DFT results

Q: What does DFT (PBEsol) give for the Vac_Si⁰ defect (next to 1 Nb, 5 Pt and 2 Si) in NbPt2Si3 (space group Pmc2_1, #26) (24-atom cell)?
A: The density of states within about 0.4 eV of the Fermi level is 0.450 states/eV per atom.

Task: estimate the GFN1-xTB (tight binding) result for the Vac_Nb⁰ defect in MoNbS2Se2 (space group P-6m2, #187) (24-atom cell).
Answer: density of states within about 0.4 eV of the Fermi level 0.601 states/eV per atom

Q: What does DFT (r2SCAN) give for Zn substituting for Cu in Cu (space group Fm-3m) (1 in 27) (remark: doubtful: the k-mesh, or the interpolation on it, may be too coarse)?
A: The density of states within about 0.4 eV of the Fermi level is 0.306 states/eV per atom.

Task: estimate the DFT (r2SCAN) result for Hf3N4Zr (space group Pm-3m, #221).
Answer: density of states within about 0.4 eV of the Fermi level 0.297 states/eV per atom, shear modulus (Hill average) 168.5 GPa, Young's modulus (Hill average) 422.3 GPa, energy of mixing from ZrN and HfN in the Fm-3m structure 3.368 meV/atom, Poisson's ratio (Hill average) 0.253 and longitudinal speed of sound in a polycrystal 6.464 km/s

Task: estimate the DFT (PBEsol) result for Ge substituting for Ga in Zr3Ga2 (space group P4/mbm) (1 in 12).
Answer: density of states within about 0.4 eV of the Fermi level 0.999 states/eV per atom

Q: What does DFT (r2SCAN) give for Hf2N6NbZr3 (space group P3m1, #156)?
A: The density of states within about 0.4 eV of the Fermi level is 0.268 states/eV per atom.

Q: What does DFT (PBE) give for the Cd_Pd⁰ defect in Cd2PdPt (space group C2/m, #12) (36-atom cell)?
A: The density of states within about 0.4 eV of the Fermi level is 0.424 states/eV per atom.

Q: What does PW91 give for Co4Fe6NiPd (space group I4/mmm, #139)?
A: The density of states within about 0.4 eV of the Fermi level is 0.779 states/eV per atom, the spin polarisation near the Fermi level is -60.06 % and the largest spin moment on one atom is 2.917 μB.

Task: estimate the AM05 result for CaF2-type NiSi2 (remark: doubtful).
Answer: density of states within about 0.4 eV of the Fermi level 0.325 states/eV per atom

Task: estimate the DFT (PBEsol) result for N4Ti3Zr (space group Cmmm, #65).
Answer: density of states within about 0.4 eV of the Fermi level 0.408 states/eV per atom

Q: What does DFT (PBEsol) give for the Vac_Pt⁰ defect in GeIrPtSi (space group Pmc2_1, #26) (32-atom cell)?
A: The density of states within about 0.4 eV of the Fermi level is 0.216 states/eV per atom.

Task: estimate the DFT (LDA) result for NbSiC2 (space group P3m1).
Answer: density of states within about 0.4 eV of the Fermi level 0.278 states/eV per atom

Q: What does revPBE give for TaNb2V3N6 (space group P-6m2)?
A: The density of states within about 0.4 eV of the Fermi level is 0.188 states/eV per atom.

Q: What does DFT (r2SCAN) give for Si2CGe (space group R3m)?
A: The density of states within about 0.4 eV of the Fermi level is 0.156 states/eV per atom.

Q: What does DFT (LDA) give for the As_O defect (site 1 of 5) in O6Pb2TiV (space group P4/mmm, #123) (16.7% As)?
A: The density of states within about 0.4 eV of the Fermi level is 0.219 states/eV per atom.

Q: What does LAK give for AlC4HfZr2 (space group Pmmm, #47)?
A: The density of states within about 0.4 eV of the Fermi level is 0.360 states/eV per atom.

Task: estimate the GFN1-xTB (tight binding) result for the Vac_S⁰ defect (site 3 of 3) in NbS3SeW (space group P3m1, #156) (24-atom cell).
Answer: density of states within about 0.4 eV of the Fermi level 0.541 states/eV per atom

Q: What does DFT (r2SCAN) give for Au5CuSn6 (space group R-3, #148)?
A: The density of states within about 0.4 eV of the Fermi level is 0.345 states/eV per atom.

Task: estimate the DFT (PBEsol) result for Nb3W (space group Fm-3m, #225).
Answer: density of states within about 0.4 eV of the Fermi level 1.038 states/eV per atom

Q: What does optB88-vdW give for AsNbP (space group C2/m, #12)?
A: The density of states within about 0.4 eV of the Fermi level is 0.165 states/eV per atom.

Task: estimate the DFT (r2SCAN) result for the Nb_Hf defect in rocksalt CHf (25% Nb) (remark: doubtful).
Answer: density of states within about 0.4 eV of the Fermi level 0.192 states/eV per atom

Q: What does PW91 give for the Ta_Mo defect (next to 6 Mo and 2 W) in Mo4W (space group C2/m, #12) (12.5% Ta)?
A: The density of states within about 0.4 eV of the Fermi level is 0.551 states/eV per atom.

Task: estimate the optB88-vdW result for the Pt_Pd defect (next to 3 Li, 1 Na and 8 Pd) in LiNaPd6 (space group C2/m, #12) (under +2% of biaxial strain in the (001) plane ({101} on the underlying tetragonal axes), 4.17% Pt).
Answer: density of states within about 0.4 eV of the Fermi level 0.960 states/eV per atom

Q: What does r2SCAN+D3(BJ)-ATM give for Ge5S7Se3 (space group P3m1) (remark: doubtful)?
A: The density of states within about 0.4 eV of the Fermi level is 0.118 states/eV per atom.